Calculated properties

When the CoSi(100) slab with one S atom substituted at the Si site 3.0 Å below its Co/Si-terminated surface is calculated with rev-vdW-DF2 (remark: this method missed its lab check on pure metals), the seg. energy (ref. like site at depth 4.4 Å, negative favors this site) is -0.21 eV.

When a Sb atom (bonded to 3 Ga at 2.61 to 2.68 Å; 2.1 Å into the GaSb from the interface) in a stack of Al₂O₃ film on the Ga-terminated GaSb(001) substrate is calculated with HSE06 (remark: one small model of the interface), the antimony partial atomic charge (IAO scheme, ground state) is 0.13 e.

We ran LDA on P42/nmc tetragonal ZrO₂, La on 6.25% of cation sites, compensating O vacancies on 1.56% of O sites (σ = 0, single SQS configuration, Zr₃₀La₂O₆₃) (remark: not checked against measurements) and found that its shortest pseudocubic lattice parameter is 5.067 Å, its intermediate pseudocubic lattice constant is 5.071 Å and its maximum pseudocubic lattice parameter is 5.132 Å.

When the reaction Al(CH3CH(CH2)CH3)3Cl* + TiCl3* → Al(CH3CH(CH2)CH3)2Cl* + Ti(CH3CH(CH2)CH3)Cl3* on Al-terminated γ-TiAl(110) is calculated with optB88-vdW//rev-vdW-DF2 (remark: the same calculation in rev-vdW-DF2 missed its lab check), the E_a relative to separately adsorbed reactants is 0.60 eV.

We ran r²SCAN+rVV10 on perovskite-phase SrTiO₃ with 2 scandium substituted for titanium and 1 oxygen vacancy for every 4 formula units (lowest-energy config. found, stress = 0, SG Cm) (remark: not checked against measurements) and found that its mean strontium–ligand distance is 2.685 Å, its smallest nearest-neighbor distance around Sr is 2.536 Å, its ECN of Sr is 8.7, its largest deviation of Sr from its ideal lattice site is 0.33 Å, its mean scandium–ligand distance is 2.052 Å and its smallest nearest-neighbor distance around Sc is 1.964 Å.

When the chlorine-nitrogen pair (Cl_C–Nᵢ) in 4H-SiC (4H polytype, charge 0, Cs symmetry, local vibrational mode: the only one found about its light atoms) is calculated with RPBE at r²SCAN's lattice, the harmonic vibrational wavenumber is 1137 cm⁻¹.

When thermal ALD of RuAl on Al-terminated RuAl(100) from Ru(tmm)(CO)3, then Al(CH3)3 (doses: 10 Pa for 2 s then 100 Pa for 10 s, with 5 s purges, tmm: trimethylenemethane) is calculated with a mean-field microkinetic model on r²SCAN+rVV10//rev-vdW-DF2 (worse than guessing on published processes) (remark: this model missed its lab check; growth from the precursor alone may be false; the model has no sink for the precursor's carbon, so any that stays limits growth; no growth of RuAl, with solid C favoured; that may be false, as this functional puts deposition too far uphill; the co-reactant alone keeps depositing its own metal; not yet steady), the net GPC (Al, 300 °C) is 0.59 atoms/nm² and the net GPC (Ru, 300 °C) is 0.011 atoms/nm².

When the gas-phase dissociative electron attachment e⁻ + Et2S → CH3CH2SCH2⁻ + CH3 (parent molecule: diethyl sulfide) is calculated with B2GP-PLYP-D3(BJ)//ωB97X-D3(BJ) (remark: not checked against measurements), the 0 K thermochemical limit for the reaction is 2.83 eV.

When Re on Hf's site in monoclinic HfO2 (space group P21/c) (net spin 3 μB at charge 0 and 2 μB at charge -1) is calculated with DD-r²SCAN (remark: such values missed their lab check), the vertical emission energy for recombination of a conduction band electron with the defect in charge state 0 is 0.57 eV and the optical ionization energy (vertical) for electron detrapping from charge -1 is 2.31 eV.

We ran PBE0-D3(BJ)//ωB97X-D3(BJ) on gaseous Y(EtCp)2 (name: bis(ethylcyclopentadienyl)yttrium) (remark: not checked against measurements) and found that its vertical ionization energy is 4.58 eV, its adiabatic ionization potential with rearrangement of the cation is 4.25 eV, its vertical electron affinity (VEA) is 0.27 eV, its adiabatic electron affinity EA_ad is 0.36 eV and its E(neutral) − E(anion) at the anion's equilibrium geometry is 0.36 eV.

When the reaction Mo(PhEt)2 → Mo(PhEt)* + PhEt* (Mo(PhEt)2 = bis(ethylbenzene)molybdenum) at a full inhibitor layer of acetylacetone (enol) (bound by Hacac → C5H7O2* + ½ H2; 3.4 per nm²) on TiN(100) (clean surface) (surface cell area 1.78 nm²) is calculated with rev-vdW-DF2//r²SCAN+rVV10 (remark: not checked against measurements; a surface atom is drawn up, over an unknown barrier; from a constrained structure, not a true saddle), the apparent activation energy relative to the separated reactants is 7.61 eV, the barrier height measured from the adsorbed state is 8.20 eV and the transition-state destabilization by the inhibitor (positive if raised), inhibited minus uninhibited surface at their respective best sites is 7.40 eV.

When the band of the bend of SiH bonded to three Si (2 modes per cell) at the reacting site after the step Si-H* + HfBr4 → Si-HfBr3* + HBr on H-terminated Si(100)-(2×1) (one H per dimer atom) (1.2 nm² surface cell) is calculated with PBEsol (remark: not checked against measurements; the product may have lower forms), the out-of-plane IR intensity per cell is 0.3 km/mol.

When a silicon dopant on an aluminum site (SiAl) in RhAl (space group #221) is calculated with RPBE (remark: not checked against measurements), the relative formation energy of Si (most stable site = 0) under extreme Rh-rich conditions, at which a native defect forms at no energy cost is 0.00 eV, the relative formation energy of Si (most stable site = 0) under extreme Al-rich conditions, at which a native defect forms at no energy cost is 0.00 eV and the relative formation energy of Si (most stable site = 0) at chemical potentials midway between the two limits is 0.00 eV.

We ran CCSD(T)//ωB97X-D3(BJ) on the gas-phase dissociative electron attachment e⁻ + Ga(SiH3)2 → Ga(SiH3)⁻ + SiH3 (remark: not checked against measurements) and found that its 0 K thermochemical limit for the reaction is 0.79 eV.

When the Mo_S + V_S pair on opposite faces of a free-standing 2H-MoS₂ monolayer is calculated with HSE06 (remark: such sites, shapes and spins missed their lab check), the total spin moment, charge state +1 is 1 μ_B and the total spin moment, charge state 0 is 2 μ_B.

We ran LDA on TiO₂ (structure type: anatase) ((001)-oriented film under -1% biaxial strain, space group I41/amd, axes of the ideal anatase cell with a ≤ b, single domain, 0 K, constant strain) (remark: the same calculation in r2SCAN+rVV10 missed its lab check) and found that its out-of-plane dielectric constant between fields of ±1 MV/cm is 27.4, its induced out-of-plane polarisation at a field of 1 MV/cm is 2.34 μC/cm2 and its stored energy density at an out-of-plane field of 1 MV/cm is 1.17 J/cm³.

We ran r2SCAN on H interstitial near the GeO₂–Ge(001) interface (interface 1, 6.3 Å deep in Ge, 2 bonded Ge neighbours when charged +1, 1 when charged -1) (remark: one site in one model; a metastable level in HSE06; its depth differs with its charge; the same calculation in HSE06 missed its lab check) and found that its 0/-1 trap level above the germanium valence band edge is 0.04 eV.

We ran PBE0-D3(BJ)//ωB97X-D3(BJ) on dissociative ionization of gas-phase SnH₃Cl by electron impact to give SnH₂Cl⁺ + H + 2e⁻ (remark: not checked against measurements) and found that its 0 K thermochemical limit for the reaction is 10.88 eV.

When an O atom (neighbours Zn at 1.94 Å (which has 4 O), In at 2.09 Å (5 O), In at 2.24 Å (6 O), Zn at 2.27 Å (4 O); 1.68 Å from the defect) at an O vacancy (charge +2; the missing O was bonded to 1 In and 3 Zn; nearest metals Zn at 1.9 Å, In at 2.1 Å, Zn at 2.2 Å, Zn at 3.1 Å and Zn at 3.2 Å) in amorphous indium zinc oxide with an atomic In:Zn ratio of 1:1 is calculated with LAK with a full core hole on r²SCAN geometries (remark: such values missed their lab check; a learned potential made the glass), the O K-edge NEXAFS onset shift referenced to the same atom without the defect is -0.59 eV and the O K-edge XANES centroid shift (same atom, with defect minus without) is -0.05 eV.

We ran transition-state theory on rev-vdW-DF2//r²SCAN+rVV10 on the reaction Ru(PhEt)(Et-chd) → C16H21Ru* + H* (by C-H scission; Ru(PhEt)(Et-chd) = (1-ethyl-1,4-cyclohexadiene)(ethylbenzene)ruthenium) on bare W(110) (1.13 nm² cell, gas at 10 Pa) (remark: this method missed its lab check on sticking probabilities; crowded by its periodic images) and found that its log10 k_r (reverse reaction, k_r in s⁻¹) at 250 °C is 5.8 and its log10 of the reactive sticking probability at 250 °C is 0.0.

We ran r2SCAN on substitutional copper (CuGe) in diamond-cubic Ge (space group #227) (total magnetization (μB): 2 for q = -1, 1 for q = -2) (remark: the spin is unsure; depends on the cell's size; the carrier changes its orbital on the way; such barriers missed their lab check, and real ones can be far lower) and found that its ΔE_b for e⁻ capture (Marcus), initial charge state -1 is 0.11 eV and its hole capture barrier from Marcus theory (initial charge state -2) is 0.62 eV.

When SnCl4 adsorbed on amorphous Si₂N₂O surface terminated with 1.7 NH₂, 3.4 OH and 3.4 NH groups per nm² (surface cell area 1.18 nm²) is calculated with transition-state theory on rev-vdW-DF2//r²SCAN+rVV10 (remark: not checked against measurements; one patch of a glass that a learned potential made; the slab has a lower form), the Arrhenius activation energy E_a,des for desorption of the intact molecule, T = 250 °C is 0.98 eV, the log10 of the molecular desorption rate constant in s⁻¹ at 150 °C is 6.7, the log10 of the molecular desorption rate constant in s⁻¹ at 250 °C is 9.0, the log10 of the molecular desorption rate constant in s⁻¹ at 350 °C is 10.5 and the log10 of the molecular desorption rate constant in s⁻¹ at 450 °C is 11.5.

We ran ωB97M(2)//PBE0-D3(BJ) on the gas-phase reaction TaF5 + SiH4 → TaHF4 + SiH3F (remark: not checked against measurements) and found that its enthalpy of activation, ΔH‡, at T = 298 K for a single step, with separated reactants as the zero of enthalpy is 69.4 kJ mol⁻¹.

When the surface reaction CH₃OH_ads → CH₂OH_ads + H_ads on Mo(110) with 6.2 × 10¹⁴ cm⁻² of preadsorbed Br (supercell area of 1.12 nm²) is calculated with optB88-vdW//rev-vdW-DF2 (remark: not checked against measurements), the reaction energy relative to isolated adsorbed species, without coadsorbate interactions is 0.11 eV.